First-principles data

compound	symmetry	system	method	remark	result
InGa₃Sb₂As₂	R3m, #160	-	PET-MAD-S 1.6 (machine-learned potential)	-	wavenumber of the lowest-lying optical phonon at the Brillouin zone centre (negative if imaginary) 39.32 cm^-1; isotropic average of the lattice thermal conductivity tensor at 300 K 15.67 W m⁻¹ K⁻¹; phonon thermal conductivity perpendicular to the c-axis at 300 K 17.14 W m⁻¹ K⁻¹; κph ∥ c at 300 K 12.73 W m⁻¹ K⁻¹; average lattice thermal conductivity of the isotopically pure crystal at 300 K 15.86 W m⁻¹ K⁻¹
FeCu₃Si₆N₆	P3̄1m, #162	-	r2SCAN meta-GGA	without LO-TO splitting	highest Γ-point phonon frequency 1302 cm^-1
YZr₄O₉ (yttrium zirconium oxide)	P1, #1	at p = 10 GPa	GGA-PBEsol	-	wavenumber of the lowest-lying optical phonon at the Brillouin zone centre (negative if imaginary) 118.5 cm^-1
Mg₃GaN₃ (magnesium gallium nitride)	P4/mmm, #123	-	GGA-PBEsol	-	average volume per atom 12 Å³/atom
Cd2Pb2AsP2Sb	C2	-	SG4	-	D(E) averaged from about 0.2 eV below to about 0.2 eV above EF 0.063 states/eV per atom
AgIn₂AsS₂	I4̄m2, #119	at p = 4 GPa	GGA-PBEsol	-	calculated band-gap energy 0.0 eV
Zr-Ta-Mo compound Zr₂TaMo₃	P2/m, #10	-	GGA-PBEsol	-	formation enthalpy 0.1 eV atom⁻¹
IrSbTe	Pca2₁, #29	-	PET-MAD-S 1.6 (machine-learned potential)	-	shear modulus (VRH average) 72.10 GPa; Young's modulus (Voigt–Reuss–Hill average) 177.7 GPa; ν_VRH 0.233; longitudinal wave velocity of the polycrystalline aggregate 4.367 km/s; S-wave velocity of the polycrystalline material 2.578 km/s; θD^el 301.1 K
InGaAl₃P₅ (indium gallium aluminum phosphide)	Imm2, #44	+1% biaxial strain parallel to (001)	r2SCAN meta-GGA	-	strain energy per atom 1.716 meV atom⁻¹; ⟨σ∥⟩ (tension positive) 1.268 GPa
SrHOBr	P6₃mc, #186	-	PET-OMAD-S (machine-learned potential)	-	average volume per atom 20 Å³/atom
In₅N₂AsSb₂	R3m, #160	-	HISS	-	average volume per atom 24 Å³/atom
In₂AlNP₂	I4̄m2, #119	-	SCAN+rVV10	-	reciprocal of the direction-averaged inverse hole effective mass 0.183 m0